At the HSE06 level, orthorhombic iron diselenide (pressure: 2 GPa) shows a theoretical min. direct gap of 2.222 eV.